At the r2SCAN level, Ti3ZnIn2 [P4/mmm] shows an In 5p PDOS per atom integrated over occupied states of 2.5 and a DOS-weighted average of E − E_F over occupied In 5p states of -3.29 eV.
According to r²SCAN+rVV10, CdC5ONH5Cl2 [C2/c] has a N 2p PDOS per atom integrated over occupied states of 3.6, an occupied N 2p band centre relative to the VBM of -6.71 eV, a H 1s PDOS per atom integrated over occupied states of 0.6, an occupied H 1s band centre relative to the VBM of -6.26 eV, a Cd 4d PDOS per atom integrated over occupied states of 10 and an occupied Cd 4d band centre relative to the VBM of -6.82 eV.